alpha-cristobalite SiO2 (101) surface carrying 4.9 × 10¹⁴ single silanols/cm², band of the Mo-O stretch of O bonded to Mo (the lower in wavenumber of 2 such; one mode per cell) at the reacting site after the step O-SiMe3* + MoO2Cl2 → O-MoO2Cl* + SiMe3Cl (earlier: SiMe3(NMe2) binds at O-H and loses NMe2 as HNMe2), 1.6 nm² cell
functional: r2SCAN+rVV10
remark: such values missed their lab check in r2SCAN+rVV10; the product may have lower forms
harmonic frequency ω: 968 cm^-1
harmonic vibrational frequency upon H-to-D isotopic substitution: 971 cm^-1